Simulation summary

MgYbSi (#62); DFT (r2SCAN); density: 5.73 g/cm³; energy above competing phases: 13 meV/atom; cohesive energy: 3.33 eV/atom; states at Fermi level: 0.74 per eV per atom
MgCa (#221); DFT (r2SCAN); density: 1.71 g/cm³; energy above competing phases: 18 meV/atom; cohesive energy: 1.98 eV/atom; states at Fermi level: 0.78 per eV per atom
Ca2PtGa (Amm2); DFT (r2SCAN); density: 5.78 g/cm³; energy above competing phases: 43 meV/atom; cohesive energy: 3.97 eV/atom; states at Fermi level: 0.51 per eV per atom
AlTi$_2$Si (#139); DFT-PBE; density: 4.13 g/cm³; energy above competing phases: 153 meV/atom; cohesive energy: 5.13 eV/atom; states at Fermi level: 0.70 per eV per atom
SnNiLa (#12); DFT (r2SCAN); density: 7.49 g/cm³; energy above competing phases: 12 meV/atom; cohesive energy: 4.58 eV/atom; states at Fermi level: 0.71 per eV per atom
OsK$_2$F$_6$ (#164); r2SCAN+rVV10; density: 4.95 g/cm³; energy above competing phases: -29 meV/atom; cohesive energy: 4.30 eV/atom
tetragonal zircon VBiO$_4$ (#141); DFT (r2SCAN); density: 6.26 g/cm³; energy above competing phases: -65 meV/atom; cohesive energy: 5.15 eV/atom; vs observed: density 6.25 g/cm³ (dreyerite, X-ray)
Zr$_5$Li$_3$N$_7$ (#156); DFT (r2SCAN); density: 5.51 g/cm³; energy above competing phases: 51 meV/atom; states at Fermi level: 0.18 per eV per atom
W$_3$P (#121); DFT (r2SCAN); density: 16.63 g/cm³; cohesive energy: 6.93 eV/atom; states at Fermi level: 0.57 per eV per atom
BiCaK (#129); vdW-DF-cx; density: 4.00 g/cm³; energy above competing phases: -43 meV/atom
Cs2Na2IrO4 (C2/m); DFT (r2SCAN); density: 5.73 g/cm³; cohesive energy: 3.84 eV/atom
RbClO$_4$Ne (#63); DFT (r2SCAN); density: 2.63 g/cm³; energy above competing phases: 53 meV/atom; cohesive energy: 2.52 eV/atom